Calculated properties

| formula | space group | functional | result |
|---|---|---|---|
| Cs3Eu(AsO4)2 | P2_1/m | r2SCAN meta-GGA | electrons per atom (filled shells, Cs 5p) 5.9; band centre from the valence band top (filled shells, Cs 5p) -6.63 eV; electrons per atom (filled shells, Eu 5d) 1.2; band centre from the valence band top (filled shells, Eu 5d) -3.17 eV; electrons per atom (filled shells, Eu 4f) 6.2; band centre from the valence band top (filled shells, Eu 4f) -0.81 eV |
| CaBr2·2H2O | C2/m | r2SCAN+rVV10 | electrons per atom (filled shells, O 2p) 5.1; band centre from the valence band top (filled shells, O 2p) -4.03 eV; electrons per atom (filled shells, H 1s) 0.4; band centre from the valence band top (filled shells, H 1s) -6.88 eV; electrons per atom (filled shells, Br 4p) 5.7; band centre from the valence band top (filled shells, Br 4p) -0.79 eV |
| TiWFe4 | F-43m | r2SCAN meta-GGA | electrons per atom (filled shells, Ti 3d) 2.9; band centre from the Fermi level (filled shells, Ti 3d) -1.92 eV; electrons per atom (filled shells, W 5d) 5.1; band centre from the Fermi level (filled shells, W 5d) -2.38 eV; electrons per atom (filled shells, Fe 3d) 6.7; band centre from the Fermi level (filled shells, Fe 3d) -2.68 eV |
| BaSrF4 | I41/amd | r2SCAN meta-GGA | electrons per atom (filled shells, Ba 5p) 5.9; band centre from the valence band top (filled shells, Ba 5p) -8.04 eV; electrons per atom (filled shells, F 2p) 5.8; band centre from the valence band top (filled shells, F 2p) -0.75 eV |
| OsO4 | I-42m | r2SCAN+rVV10 | electrons per atom (filled shells, Os 5d) 4.6; band centre from the valence band top (filled shells, Os 5d) -4.79 eV; electrons per atom (filled shells, O 2p) 4.5; band centre from the valence band top (filled shells, O 2p) -1.83 eV |
| Pa4OsRh3 | Pmm2 | r2SCAN meta-GGA | electrons per atom (filled shells, Pa 6d) 3.0; band centre from the Fermi level (filled shells, Pa 6d) -2.95 eV; electrons per atom (filled shells, Pa 5f) 1.6; band centre from the Fermi level (filled shells, Pa 5f) -1.76 eV; electrons per atom (filled shells, Os 5d) 6.8; band centre from the Fermi level (filled shells, Os 5d) -2.83 eV |
| Sc4PdSnO | Cmcm | r2SCAN meta-GGA | electrons per atom (filled shells, Sn 5p) 3.5; band centre from the Fermi level (filled shells, Sn 5p) -2.37 eV; electrons per atom (filled shells, O 2p) 4.9; band centre from the Fermi level (filled shells, O 2p) -6.45 eV |
| LaAg2Al5 | Immm | r2SCAN meta-GGA | electrons per atom (filled shells, Al 3p) 2.2; band centre from the Fermi level (filled shells, Al 3p) -3.65 eV |
| YbAuZn | Pnma | r2SCAN meta-GGA | electrons per atom (filled shells, Yb 5d) 2.2; band centre from the Fermi level (filled shells, Yb 5d) -3.22 eV; electrons per atom (filled shells, Yb 4f) 13.7; band centre from the Fermi level (filled shells, Yb 4f) -0.39 eV; electrons per atom (filled shells, Au 5d) 9.6; band centre from the Fermi level (filled shells, Au 5d) -5.12 eV |
| Sc7InS5 | Cmcm | r2SCAN meta-GGA | electrons per atom (filled shells, S 3p) 4.7; band centre from the Fermi level (filled shells, S 3p) -5.59 eV |
| RbZn2(HPO4)(PO4) | P-1 | r2SCAN meta-GGA | electrons per atom (filled shells, P 3p) 1.1; band centre from the valence band top (filled shells, P 3p) -5.03 eV; electrons per atom (filled shells, O 2p) 5.2; band centre from the valence band top (filled shells, O 2p) -2.88 eV |
| La6PtZn5 | Cmmm | r2SCAN meta-GGA | electrons per atom (filled shells, Zn 3d) 9.9; band centre from the Fermi level (filled shells, Zn 3d) -7.21 eV |